First-principles data

half-Heusler ScPtSb (F-43m, No. 216) was studied in AM05, where its E_f equals -1.17 eV/atom.
Within DFT (PBEsol), SnCd3Se2Te2 (C2/m, No. 12) ((001) in-plane biaxial strain of -1%) is found to have a longest Sn bond length in the first coordination shell of 3.043 Å and a relative change in the (001) interplanar spacing of 0.846 %.